According to LDA, Sb substituting for Te (next to 3 Mo) in WMoTe4 in P-6m2 (1 in 16) has a calculated largest energy gap near the Fermi level of 0.626 eV and a calculated gap between the highest occupied and lowest unoccupied levels of 0.000 eV.